DFT results

formula, system, theory, remark, result
bare Al(111), "C atom (in C2H4; bonded to 2 H and C, and to Al of the surface; one of 2 alike) of the adsorbed product of the step Et* → CH2=CH2* + H* (earlier: Et is adsorbed alone), coverage 0.91 per nm²", RPBE ΔSCF on r2SCAN+rVV10 geometries, not checked against measurements; the product may have lower forms, C 1s binding energy shift with respect to C bound to 3 H and another C in gaseous C2H6 (adsorbate-free surface's work function added) -3.58 eV
fluorinated (-111) facet of m-HfO2 (θ_F = 18.3 nm⁻²), "C atom (bonded to 2 H, O and C; C-O 1.46 Å, C-C 1.50 Å) of intact adsorbed Si(OEt)4, surface concentration Γ = 0.76 nm⁻²", r2SCAN ΔSCF on r2SCAN+rVV10 geometries, "not checked against measurements; the surface is metastable, as it has a lower form; a bond of the surface opens", "ΔEB(C 1s) relative to gas-phase tetraethyl orthosilicate (C bonded to 2 H, O and C) 0.88 eV; initial-state part of the C 1s shift (relative to C bonded to 2 H, O and C in gaseous Si(OEt)4) 1.76 eV; final-state (screening) part of the C 1s shift (relative to C bonded to 2 H, O and C in gaseous Si(OEt)4) -0.88 eV"
a-SiO2 with 2.1 OSiMe3/nm² and 2.1 OH/nm², "C atom (in C7H6O; bonded to H, O and C, and to C of the surface) of reacted benzaldehyde (turned into C8H9O (with CH3 from the slab, on Si)), surface concentration Γ = 0.69 nm⁻²", HSE06 ΔSCF on r2SCAN+rVV10 geometries, "not checked against measurements; one small patch, and a learned potential made the glass; the surface is metastable, as it has a lower form; other products may be lower", "core-level C 1s binding-energy shift (relative to C bonded to H, O and C in gaseous benzaldehyde) -1.71 eV"
hydroxylated hexagonal La2O3(0001) (10.0 OH/nm²), "C atom (bonded to H, O and 2 C) of intact adsorbed iPrOH, surface concentration Γ = 0.83 nm⁻²", PBEsol ΔSCF on r2SCAN+rVV10 geometries, "not checked against measurements; one of several forms of this termination; the surface is metastable, as it has a lower form; a little less sure, as it converged slowly", "C 1s binding energy shift with respect to C bonded to H, O and 2 C in the free isopropanol molecule -1.51 eV"
hydroxylated α-Al2O3(0001) surface with 15.3 bridging OH groups per nm², "C atom (in a molecule with no bond to the surface; bonded to 2 H, N and C; one of 2 alike) of intact adsorbed SiMe3(NEt2), surface concentration Γ = 0.73 nm⁻²", HSE06 ΔSCF on r2SCAN+rVV10 geometries, not checked against measurements, "core-level C 1s binding-energy shift (relative to C bonded to 2 H, N and C in gaseous SiMe3(NEt2)) -1.09 eV"
clean Ta(110), "C atom (in C14H17Ru; bonded to H and 2 C, and to 2 Ta of the surface) of reacted Ru(EtCp)2 (split into C14H17Ru (on Ta) and H (on Ta)), surface concentration Γ = 0.81 nm⁻²", r2SCAN ΔSCF on r2SCAN+rVV10 geometries, not checked against measurements; other products may be lower, "core-level C 1s binding-energy shift (relative to C bonded to H, 2 C and Ru in gaseous Ru(EtCp)2, the lower in binding energy of 2 such, after adding the adsorbate-free surface's work function) -0.55 eV; initial-state part of the C 1s shift (relative to C bonded to H, 2 C and Ru in gaseous Ru(EtCp)2, the lower in binding energy of 2 such, after adding the adsorbate-free surface's work function) 2.05 eV; final-state (screening) part of the C 1s shift (relative to C bonded to H, 2 C and Ru in gaseous Ru(EtCp)2, the lower in binding energy of 2 such, after adding the adsorbate-free surface's work function) -2.60 eV"
clean p(2×2)-reconstructed Si0.5Ge0.5(100) surface with asymmetric dimers, "C atom (in C8H13Pt; bonded to 3 H and Pt; C-Pt 2.01 Å) of reacted Pt(MeCp)Me3 (split into C8H13Pt (on Ge and Si) and CH3 (on Si)), surface concentration Γ = 0.82 nm⁻²", PBEsol ΔSCF on r2SCAN+rVV10 geometries, "not checked against measurements; one random arrangement of the alloy; other products may be lower; less sure, as electrons probably drifted into a level that the hole pulls down", core-level C 1s binding-energy shift (relative to C bonded to 3 H and Pt in gaseous Pt(MeCp)Me3) -0.04 eV
clean Ir(111), "C atom (in C7H9; bonded to H and 2 C, and to Ir of the surface; C-C 1.44 to 1.48 Å, C-surface Ir 2.19 Å; one of 3 alike) of the adsorbed product of the step Ru(EtCp)2 → Ru(EtCp)* + EtCp*, surface concentration Γ = 0.98 nm⁻²", r2SCAN ΔSCF on r2SCAN+rVV10 geometries, not checked against measurements; the product may have lower forms, "core-level C 1s binding-energy shift (relative to C bonded to H, 2 C and Ru in gaseous Ru(EtCp)2, the lower in binding energy of 2 such, after adding the adsorbate-free surface's work function) 0.01 eV; initial-state part of the C 1s shift (relative to C bonded to H, 2 C and Ru in gaseous Ru(EtCp)2, the lower in binding energy of 2 such, after adding the adsorbate-free surface's work function) 2.30 eV; final-state (screening) part of the C 1s shift (relative to C bonded to H, 2 C and Ru in gaseous Ru(EtCp)2, the lower in binding energy of 2 such, after adding the adsorbate-free surface's work function) -2.29 eV"
"hydroxylated monoclinic ZrO2(-111), with 4.5 bridging OH per nm²", "C atom (bonded to H and 2 C; one of 5 alike) of intact adsorbed aniline, coverage 0.75 per nm²", PBEsol ΔSCF on r2SCAN+rVV10 geometries, not checked against measurements; a bond of the surface opens, "core-level C 1s binding-energy shift relative to C bonded to H and 2 C in gaseous aniline, a mean over 5 such atoms -0.64 eV"
hydroxylated cubic bixbyite In2O3(111) (3.4 bridging OH/nm²), "C atom (in C12H33HfN4; bonded to 3 H and N; C-N 1.46 Å; one of 3 alike) of reacted Hf(NEtMe)4 (turned into C12H33HfN4 (with H from the slab, on O)), surface concentration Γ = 0.56 nm⁻²", r2SCAN ΔSCF on r2SCAN+rVV10 geometries, not checked against measurements; other products may be lower, "C 1s CLS referenced to C bonded to 3 H and N in free Hf(NMeEt)4, average of 4 like atoms -0.82 eV; initial-state effect on the C 1s CLBE shift, referenced to C bonded to 3 H and N in Hf(NEtMe)4 vapor, mean over 4 such atoms 0.13 eV; final-state effect on the carbon 1s binding-energy shift relative to carbon bonded to 3 H and N in gas-phase Hf(NEtMe)4, averaged over 4 such sites -0.95 eV"
clean Co(0001), "C atom (bonded to 4 C) of intact adsorbed tBuCOOH, surface concentration Γ = 1.19 nm⁻²", PBEsol ΔSCF on r2SCAN+rVV10 geometries, "not checked against measurements; the hole is probably overscreened in this small cell; a charge-transfer final state, so the main line may lie higher", "core-level C 1s binding-energy shift (relative to C bonded to 4 C in gaseous tBuCOOH, after adding the adsorbate-free surface's work function) -0.19 eV"
bare C54-TiSi2(001), "C atom (bonded to 3 H and C, and to Ti of the surface) of intact adsorbed Ta(NtBu)(NEt2)3, coverage 0.64 per nm²", PBEsol ΔSCF on r2SCAN+rVV10 geometries, "not checked against measurements; the thin slab distorts; the surface is metastable, as it has a lower form; partly dissociated, with a bond stretched by over 18%; at best metastable, as a reacted form is lower; a bond of the surface opens", "core-level C 1s binding-energy shift (relative to C bonded to 3 H and C in gaseous Ta(NtBu)(NEt2)3, 1.53 Å from its heavy neighbour, after adding the adsorbate-free surface's work function) -0.84 eV"
clean AlN(10-10) surface, "C atom (bonded to 3 H and C; 2.5 Å above the adsorbate-free surface's top heavy atom) of intact adsorbed AlEt3, surface concentration Γ = 1.08 nm⁻²", HSE06 ΔSCF on r2SCAN+rVV10 geometries, "not checked against measurements; partly dissociated, with a bond stretched by over 18%; at best metastable, as a reacted form is lower", C 1s chemical shift ΔEb against C with 3 H and one C as neighbours in a free triethylaluminium (TEAl) molecule -0.57 eV
bare (100)-oriented germanium surface with asymmetric dimers in a primitive (2×2) pattern, "C atom (in CH3; bonded to 3 H, and to Ge of the surface) of the adsorbed product of the step AlMe3 → AlMe2* + Me*, surface concentration Γ = 0.78 nm⁻²", HSE06 ΔSCF on r2SCAN+rVV10 geometries, not checked against measurements; the product may have lower forms, ΔBE(C 1s) vs. C bonded to 3 H and Al in AlMe3(g) -0.91 eV
clean Si-Co-Si trilayer-terminated CoSi2(111), "C atom (bonded to H and 2 C, and to Si of the surface; one of 2 alike) of intact adsorbed CpH, surface concentration Γ = 0.91 nm⁻²", r2SCAN ΔSCF on r2SCAN+rVV10 geometries, not checked against measurements, "core-level C 1s binding-energy shift (relative to C bonded to H and 2 C in gaseous CpH, C-C 1.35 to 1.49 Å, after adding the adsorbate-free surface's work function) -0.98 eV; initial-state part of the C 1s shift (relative to C bonded to H and 2 C in gaseous CpH, C-C 1.35 to 1.49 Å, after adding the adsorbate-free surface's work function) 1.63 eV; final-state (screening) part of the C 1s shift (relative to C bonded to H and 2 C in gaseous CpH, C-C 1.35 to 1.49 Å, after adding the adsorbate-free surface's work function) -2.61 eV"
bare (0001) face of beta-Si3N4, "C atom (in C4H9Si; bonded to 3 H and Si) of reacted SiMe4 (split into C4H9Si (on Si) and 3 × H (on N)), surface concentration Γ = 0.67 nm⁻²", HSE06 ΔSCF on r2SCAN+rVV10 geometries, "not checked against measurements; the surface is metastable, as it has a lower form; other products may be lower", core-level C 1s binding-energy shift (relative to C bonded to 3 H and Si in gaseous SiMe4) 0.08 eV